First-principles data

ωB97X-D3(BJ) gives gaseous BiF4⁺ (singlet, cation of: bismuth tetrafluoride) a center-to-ligand Bi-F separation of 1.914 Å, a smallest angle between two Bi–F bonds at the same Bi atom of 109 deg and a θ_max(F–Bi–F) of 110 deg.
B2GP-PLYP-D3(BJ)//ωB97X-D3(BJ) predicts that the gas-phase dissociation PH2(SMe) → PH2 + SMe (remark: not checked against measurements) has a bond dissociation energy D_0 of 2.64 eV.
HSE06 (relaxed in HSE06) gives two H trapped at one O vacancy in amorphous In–Ga–Zn–O with an In:Ga:Zn cation ratio of 1:3:2 (site mean) (remark: a learned potential made the glass; not checked against measurements) a vacancy-filling energy per H relative to H2 gas, with charge 0 empty and 0 filled and the Fermi energy at the conduction-band minimum (negative if favorable) of 0.27 eV and a vacancy-filling energy per H relative to H2 gas, with charge +2 empty and 0 filled and the Fermi energy at the conduction-band minimum (negative if favorable) of -0.07 eV.
LAK on r2SCAN geometries predicts that an O atom (bonded to 2 In and 1 Zn; 2.56 Å from the defect) at an O vacancy holding one H (charge -1; as H on metal; the missing O was bonded to 3 In and 1 Zn; nearest metals In at 1.7 Å, Zn at 2.0 Å, In at 2.5 Å, In at 2.7 Å and In at 2.8 Å) in low-density amorphous structure of InGaZnO4 at 5.53 grams per cubic centimetre (remark: such values missed their lab check; a learned potential made the glass; it may ionize in a larger cell; metals trap two of the electrons, and in HSE06 such forms are almost never as stable as charge +1) has an electric quadrupole coupling constant C_Q of the O-17 nucleus of 3.65 MHz.
r2SCAN+rVV10 predicts that BMe3 adsorbed on bare NiSi(010), in the setting Pnma, whose b is the shortest axis (associative (non-dissociative) adsorption at 0.89 nm⁻²) (remark: the thin slab distorts; the surface is metastable, as it has a lower form) has a substrate deformation energy E_def,sub of 0.16 eV, an adsorbate deformation energy of 1.40 eV, an E_int between the deformed adsorbate and surface of -2.22 eV and a non-local dispersion part of the adsorption energy of -0.46 eV.
ωB97X-D3(BJ) predicts that gaseous HfO(OH)⁻ (singlet, anion of: hydroxooxohafnium) has a harmonic vibrational wavenumber (mode 1 of 6, in increasing order) of 161 cm⁻¹, a harmonic vibrational wavenumber (mode 2 of 6, in increasing order) of 369 cm⁻¹, a harmonic vibrational wavenumber (mode 3 of 6, in increasing order) of 493 cm⁻¹, a harmonic vibrational wavenumber (mode 4 of 6, in increasing order) of 579 cm⁻¹, a harmonic vibrational wavenumber (mode 5 of 6, in increasing order) of 890 cm⁻¹ and a harmonic vibrational wavenumber (mode 6 of 6, in increasing order) of 3941 cm⁻¹.
r2SCAN ΔSCF on r2SCAN+rVV10 geometries gives a Si atom (in Cl4Si2; bonded to 2 Cl and Si, and to O of the surface) of reacted Si2Cl6 (split into Cl4Si2 (on O and Ru) and 2 × Cl (on Ru)) on O(2×2)/Ru(0001) surface with hcp-site O at 1/4 ML coverage (0.99 nm⁻² coverage) (remark: its lab check passed, but had no case like this; other products may be lower) a Si 2p3/2 BE (vs. EF, one-point calibration to experiment) of 101.40 eV.
DD-PBE0 + transition-state theory with r2SCAN prefactors predicts that V_O defect in amorphous In-Zn oxide, In/Zn = 1/2 (156-atom model no. 7) (remark: a learned potential made the glass; not checked against measurements; the highest saddle's energy is only estimated) has an Ea of defect diffusion in charge state +2, 100–400 °C of 1.15 eV and a log10 of the frequency factor D0 for diffusion in cm²/s, charge +2, 100–400 °C of -1.5.
optB88-vdW//rev-vdW-DF2 predicts that the reaction CH3CHNCH3* → CH3CNCH3* + H* on Al/Ni-terminated NiAl(110) (remark: not checked against measurements) has a ΔEr (each adsorbed species calculated separately) of 0.00 eV.
HSE06 ΔSCF on r2SCAN+rVV10 geometries predicts that a surface O atom (bonded to H and Si, and to Al of the adsorbate; donating an H bond to O; level with the adsorbate-free surface's top heavy atom) beside intact adsorbed AlMe2Cl on Si(100)-(2×1):H,OH with one of each on every dimer and all OH along the same edge of the row (0.85 nm⁻² coverage) (remark: its lab check passed, but had no case like this) has an O 1s BE (vs. E_vac of the adsorbate-free surface, one-point calibration to experiment) of 537.52 eV.
dielectric-dependent range-separated hybrid r2SCAN predicts that Mn_Mo with an adjacent Se vacancy in freestanding single-layer 2H-MoSe2 (remark: such values missed their lab check) has a (+/0) charge transition level above the VBM of 0.51 eV, a (+/0) charge transition level below the CBM of 1.93 eV, a (+1/0) transition level referenced to vacuum of -5.48 eV, a (0/−) charge transition level above the VBM of 1.53 eV, a (0/−) charge transition level below the CBM of 0.90 eV and a (0/-1) transition level referenced to vacuum of -4.45 eV.
r2SCAN+rVV10//rev-vdW-DF2 predicts that I elimination from adsorbed cyclo[CH(SiI)CHCHCHCH] to adsorbed cyclo[CH(Si)CHCHCHCH] plus adsorbed I on the Si-terminated NbSi2(10-12) surface (remark: the same calculation in rev-vdW-DF2 missed its lab check) has a transition-state energy relative to the adsorbed reactant of 0.53 eV.